{"compound": "a-In–Ga–Zn–O with cation ratio In:Ga:Zn = 3:1:2", "system": "O atom (bonded to 4 In; 2.58 Å from the defect) at an O vacancy (charge +2; the missing O was bonded to 4 In; nearest metals In at 2.0 Å, In at 2.3 Å, In at 2.4 Å, In at 2.4 Å and Ga at 3.3 Å)", "method": "DFT-r2SCAN", "remark": "not checked against measurements; a learned potential made the glass; includes a lasting rearrangement of the glass; without the cell's charged background, about 0.2 eV higher per unit of positive charge; with the core hole its sign may differ", "initial-state O 1s core-level binding energy shift relative to the O average in the defect-free film [eV]": 0.51, "initial-state chemical shift of the O 1s XPS binding energy from the same atom's defect-free value [eV]": -0.07}